First-principles data

optB88-vdW//rev-vdW-DF2 run on cyclo[CH(CH2CH3)CH2CH2CH2CH2] adsorbed on Rh(211) (remark: the same calculation in rev-vdW-DF2 missed its lab check on binding energies) finished: harmonic-oscillator adsorption free energy at 10 Pa, 200 °C = 0.09 eV, harmonic-oscillator adsorption free energy at 10 Pa, 300 °C = 0.35 eV, harmonic-oscillator adsorption free energy at 10 Pa, 400 °C = 0.61 eV
r²SCAN+rVV10//rev-vdW-DF2 run on splitting of surface-bound Al(N(CH3)2)2(Me-amd) into the adsorbates Al(N(CH3)2)2 and Me-amd on IrAl(110) terminated by a mixed Al–Ir layer, Me-amd: N,N'-dimethylacetamidinate (remark: the same calculation in rev-vdW-DF2 missed its lab check) finished: activation energy from the adsorbed reactant = 0.46 eV, energy of the activated complex relative to the reactant in the gas phase = -2.67 eV
r²SCAN-D4//PBE0-D3(BJ) run on gas-phase reaction Fe(iPr-fmd)3 → Fe(iPr-fmd)2 + iPr-fmd, iPr-fmd: N,N'-diisopropylformamidinato (remark: not checked against measurements; a ground state's spin is unsure) finished: DH_298 (bond dissociation enthalpy) = 209.2 kJ/mol
hybrid DFT (HSE06) run on interstitial H near the interface of SiO2 on the polar faces of GaN, 5.0 Å into GaN, measured from its Ga-face (0001) junction with SiO2 (interface 1), N coordination 1 at defect charge +1, Ga coordination 3 at defect charge -1 (remark: one site in one model; one charge is only metastable; this method missed its lab check) finished: (+1/0) charge transition level above the VBM of GaN = 3.79 eV, (+1/0) charge transition level below the CBM of GaN = -0.58 eV, (+1/0) charge transition level above the VBM of amorphous SiO2 = 4.81 eV, (+1/0) charge transition level below the CBM of amorphous SiO2 = 2.66 eV
ωB97M-V//ωB97X-D3(BJ) run on gas-phase reaction HfCpCl3 + Si(O)(OSiH3)2 → Hf(OSi(OSiH3)2(cyclo[CHCHCHCHCH]))Cl3, second reactant: a molecular model of a silanone, which is an Si=O; surface modeled: silica (remark: not checked against measurements; the new group bends back onto the metal, which a surface may not allow) finished: ΔH_rxn at 298 K = -224.9 kJ/mol, Gibbs free energy change for the reaction at 100 °C and 1 bar = -150.0 kJ/mol, Gibbs free energy change for the reaction at 200 °C and 1 bar = -129.2 kJ/mol, Gibbs free energy change for the reaction at 300 °C and 1 bar = -108.4 kJ/mol, Gibbs free energy change for the reaction at 400 °C and 1 bar = -87.7 kJ/mol
LAK on r²SCAN geometries run on In-Ga-O in the amorphous phase (In:Ga at. ratio 1:1), In atom (bonded to 7 O; to 6 O without the defect; 3.21 Å from the defect) at interstitial H (charge +1; as a hydroxyl; nearest metals Ga at 2.4 Å, In at 2.7 Å, Ga at 3.0 Å, Ga at 3.0 Å and In at 3.1 Å) (remark: such values missed their lab check, which had only other elements; a learned potential made the glass) finished: ¹¹⁵In quadrupolar coupling constant C_Q = -181 MHz
PBEsol on r²SCAN+rVV10 geometries run on CaTiO3 perovskite with 2 Al on Ti sites and 1 oxygen vacancy per 8 f.u., minimum-energy configuration among those sampled, fully optimized, P1 symmetry, a ≤ b ≤ c in pseudocubic notation (remark: not checked against measurements) finished: average calcium Born charge along a = 2.39 e, ⟨Z*bb⟩ of Ca = 2.42 e, mean Z*cc(Ca) = 2.53 e, average titanium Born charge along a = 6.37 e, ⟨Z*bb⟩ of Ti = 6.37 e, mean Z*cc(Ti) = 6.92 e
r²SCAN+rVV10 run on OH-terminated a-InGaZnO4, 6.9 OH/nm², etch step *Ga + *OH + HI(g) → *Ga-I + H2O(g) (HI turning OH into H2O, with its I going to Ga), in-plane supercell area: 1.16 nm2 (remark: not checked against measurements; one patch of a glass that a learned potential made; the surface is metastable, as it has a lower form) finished: initial-state adsorption energy E_ads (negative values indicate binding) = -0.48 eV, ΔE (separated reactants → separated products) = -0.99 eV, ΔE_rxn (separated reactants → adsorbed products, before desorption) = -1.70 eV, energy to desorb the gaseous product = 0.71 eV
ωB97M-V//ωB97X-D3(BJ) run on gas-phase dissociative electron attachment e⁻ + TiCp(OMe)3 → Ti(OMe)3 + Cp⁻ (remark: not checked against measurements) finished: thermochemical reaction threshold ΔE(0 K) = 1.05 eV
HISS run on wurtzite GaN [P63mc], interstitial Mo, net spin 2 μB at charge +4 and 3 μB at charge +3, in a metastable form at charge +4 (remark: an unsure charge correction; such values missed their lab check) finished: photon energy of vertical emission on electron capture at charge +4, if radiative = 2.56 eV, vertical optical ionization energy, hole to the valence band, initial charge state +4 = 1.50 eV
r²SCAN+rVV10 run on Pca2_1 ZrO2 (001) slab in vacuum (6 cation layers), NH-for-O substitution on both sides, 2 per side per 27 Å² cell, polar c-axis, sides named by the as-cut polarization direction (remark: not checked against measurements; the film left that phase as it relaxed, and what it became depends on the search; sensitive to the arrangement of H) finished: vacuum level difference between the polar faces (positive minus negative) = 0.00 eV
rev-vdW-DF2 run on CH2CCH* → CHCCH* + H* on W(110) finished: TS C···H distance (bond cleavage) = 1.42 Å, transition-state imaginary-mode wavenumber with immobile slab atoms, sign dropped = 932 cm-1, net Bader charge on the adsorbate in the activated complex = -1.75 e, ZPE correction to the forward barrier = -0.18 eV
r²SCAN-D4//ωB97X-D3(BJ) run on dissociative attachment process e + SiF2(OSiH3) → F + SiF(OSiH3)⁻ in the gas phase (remark: not checked against measurements) finished: thermochemical reaction threshold ΔE(0 K) = 4.38 eV
ωB97X-D3(BJ) run on gaseous GeH2(NMe2)⁺, singlet, cation of: (dimethylamido)dihydridogermanium finished: center-to-ligand Ge-H separation = 1.512 Å, r(Ge-N) = 1.730 Å, H–Ge–H valence angle = 126 °, angle H-Ge-N = 117 °
r²SCAN+rVV10 run on clean Ru(0001), reaction HfCl4 → HfCl3* + Cl* at a full inhibitor layer of butanoic acid (bound by nPrCOOH → C4H7O2* + ½ H2; 6.3 per nm²), less one molecule per cell,, 1.57 nm² periodic slab model (remark: not checked against measurements; from a constrained structure, not a true saddle; the inhibitors move aside, over an unknown barrier; the top may be a constrained point on the way into the layer) finished: transition-state energy relative to the separated reactants = 0.32 eV, ETS(inhibited) − ETS(uninhibited), each at its best site = 3.14 eV
DFT (r2SCAN) run on alumina (Al2O3), recoiling Al atom, corundum phase, site bonded to 6 oxygen atoms, 190-atom box at 0 K, one simulation with 81 eV transferred to the atom, knock-on in the [1 -0.12 -0.88 -0.05] direction, 38° from head-on with a bonded neighbor, initial line of flight missing the aluminum atom 2.7 Å ahead by 0.8 Å (remark: not checked against measurements) finished: excess potential energy ΔE_pot over the pristine lattice at the trajectory's highest-energy snapshot = 55.07 eV